Within PBEsol, ScCu2GaO4 in P-3m1 is found to have a G_VRH of 50.18 GPa, a Hill Young's modulus EH of 135.8 GPa, a C11 of 215.7 GPa, a C12 of 80.68 GPa and a C13 of 109.0 GPa.

Within MACE-MPA-0 (machine-learned potential), Al₂Zn₂La in P4/mmm is found to have a G_VRH of 44.92 GPa, a Hill Young's modulus EH of 109.4 GPa, a C11 of 109.0 GPa, a C12 of 31.78 GPa, a C13 of 45.31 GPa and a C33 of 121.3 GPa.

Within MACE-MPA-0 (machine-learned potential), CdAuRhY in Pmmm is found to have a G_VRH of 30.98 GPa, a Hill Young's modulus EH of 83.93 GPa, a VRH Poisson's ratio of 0.355, a polycrystalline longitudinal sound velocity of 3.596 km/s, a transverse sound velocity vt of the polycrystalline aggregate of 1.707 km/s and a Debye temperature (elastic) of 212.2 K.

SrNiPtZn2 in Cmcm was studied in PBEsol, where its G_VRH equals 30.70 GPa, its Hill Young's modulus EH equals 83.06 GPa, its VRH Poisson's ratio equals 0.353, its polycrystalline longitudinal sound velocity equals 3.948 km/s, its transverse sound velocity vt of the polycrystalline aggregate equals 1.883 km/s and its Debye temperature (elastic) equals 240.1 K.